Calculated properties

## V5WMo6 [Immm]
DFT-r2SCAN results
ρλ along the worst axis: 8.58 ×10⁻¹⁶ Ω m²

## La2Rh4Sn3 [Cmce]
DFT-r2SCAN results
ρλ along the worst axis: 31.9 ×10⁻¹⁶ Ω m²

## HfPdZnZr [P4mm, no. 99]
DFT-r2SCAN results
ρλ along the worst axis: 19.1 ×10⁻¹⁶ Ω m²

## CoCrO6Ru [P4_2nm, no. 102]
r2SCAN+U results
ρλ along the worst axis: 305 ×10⁻¹⁶ Ω m²
spin polarization of the current: 75 %

## In4LiZr3 [P4/mmm, no. 123]
DFT-r2SCAN results
ρλ along the worst axis: 30.8 ×10⁻¹⁶ Ω m²

## GaRh4VZn2 [P4/mmm, no. 123]
DFT-r2SCAN results
ρλ along the worst axis: 25.8 ×10⁻¹⁶ Ω m²

## FeNi3 [Cmmm, no. 65]
DFT-r2SCAN results
ρλ along the worst axis: 7.97 ×10⁻¹⁶ Ω m²
spin polarization of the current: 52 %

## Co2CrV [P4/mmm, no. 123]
DFT-r2SCAN results
ρλ along the worst axis: 10.7 ×10⁻¹⁶ Ω m²
spin polarization of the current: 53 %

## Al11IrY [C2/m, no. 12]
DFT-r2SCAN results
ρλ along the worst axis: 16.8 ×10⁻¹⁶ Ω m²

## Al2Au3Cu3 [Immm, no. 71]
DFT-r2SCAN results
ρλ along the worst axis: 10.6 ×10⁻¹⁶ Ω m²

## Ca2MgAg2 [P4/mbm]
DFT-r2SCAN results
ρλ along the worst axis: 15.6 ×10⁻¹⁶ Ω m²

## Ga2IrZn [Cmcm, no. 63]
DFT-r2SCAN results
ρλ along the worst axis: 25.8 ×10⁻¹⁶ Ω m²

## GaMg2Rh3 [P-3m1, no. 164]
DFT-r2SCAN results
ρλ along the worst axis: 11.9 ×10⁻¹⁶ Ω m²

## AmAs2Li3 [P-3m1, no. 164]
DFT-r2SCAN results
ρλ along the worst axis: 89.7 ×10⁻¹⁶ Ω m²

## HfRu4Y3 [P4/mmm, no. 123]
DFT-r2SCAN results
ρλ along the worst axis: 13.3 ×10⁻¹⁶ Ω m²

## In2La5Sb [I4/mcm, no. 140]
DFT-r2SCAN results
ρλ along the worst axis: 43.8 ×10⁻¹⁶ Ω m²
spin polarization of the current: -13 %

## Ni2PtRh [P4/mmm, no. 123]
DFT-r2SCAN results
ρλ along the worst axis: 8.09 ×10⁻¹⁶ Ω m²
spin polarization of the current: 20 %

## O2Sb3Sr6 [I4/mmm, no. 139]
r2SCAN+rVV10 results
ρλ along the worst axis: 122 ×10⁻¹⁶ Ω m²

## AlAuSc2 [P4/mmm, no. 123]
DFT-r2SCAN results
ρλ along the worst axis: 19.5 ×10⁻¹⁶ Ω m²

## LiPaZrS4 [Imma]
DFT-r2SCAN results
ρλ along the worst axis: 94.8 ×10⁻¹⁶ Ω m²
spin polarization of the current: 40 %

## TaMnAl [Imma]
DFT-r2SCAN results
ρλ along the worst axis: 49.9 ×10⁻¹⁶ Ω m²

## AuHfZn2 [P4/mmm, no. 123]
DFT-r2SCAN results
ρλ along the worst axis: 15.1 ×10⁻¹⁶ Ω m²

## Pd2Se3 [Pbcn]
DFT-r2SCAN results
ρλ along the worst axis: 21.7 ×10⁻¹⁶ Ω m²

## Pd5Pt [C2/m, no. 12]
DFT-r2SCAN results
ρλ along the worst axis: 7.12 ×10⁻¹⁶ Ω m²
spin polarization of the current: -7 %

## BiMg2Sc [P4/mmm, no. 123]
DFT-r2SCAN results
ρλ along the worst axis: 12.2 ×10⁻¹⁶ Ω m²

## La2Pd3Si [Pmm2, no. 25]
DFT-r2SCAN results
ρλ along the worst axis: 22.4 ×10⁻¹⁶ Ω m²

## LaNPRu [P4/nmm, no. 129]
DFT-r2SCAN results
ρλ along the worst axis: 21.2 ×10⁻¹⁶ Ω m²

## Be17W2 [R-3m, no. 166]
DFT-r2SCAN results
ρλ along the worst axis: 15.9 ×10⁻¹⁶ Ω m²

## BiMnPd4 [C2/m, no. 12]
DFT-r2SCAN results
ρλ along the worst axis: 18.5 ×10⁻¹⁶ Ω m²

## USb [R-3m]
r2SCAN+rVV10 results
ρλ along the worst axis: 60.0 ×10⁻¹⁶ Ω m²
spin polarization of the current: -12 %

## Dy3Ru2Ge3 [Cmcm]
DFT-r2SCAN results
ρλ along the worst axis: 44.7 ×10⁻¹⁶ Ω m²

## La2NNiSn [P2_1/m, no. 11]
DFT-r2SCAN results
ρλ along the worst axis: 162 ×10⁻¹⁶ Ω m²